DFT results

rhombohedral barium titanate (R3m), under 4 GPa pressure by GGA-PBE => H − H(Pm-3m) -6.64 meV/atom
cubic perovskite lead hafnate, at 4 GPa, starting from Pmmm by GGA-PBEsol => H − H(Pm-3m) 0.00 meV/atom
bcc tin, under 0.5 GPa pressure by MS2 (remark: doubtful) => H − H(Pm-3m) -32.95 meV/atom
cubic barium zirconate (Pm-3m), under a pressure of 8 GPa, starting symmetry R3m by GGA-PBEsol => H − H(Pm-3m) 0.01 meV/atom